Formula	Space group	Case	Theory	Remark	Voronoi spin population of the atom [electrons]
4H-SiC	P63mc	boron–boron complex (B_C–B_C), 4H polytype, charge +1, spin 1/2, on the quasi-cubic site of C and the quasi-cubic site of C, about C1 symmetry, nucleus: C with 4 Si at 1.88 to 1.90 Å, 2.97 Å from the atom with the most spin	r²SCAN on HSE06 geometries	probably depends on the cell's size	0.105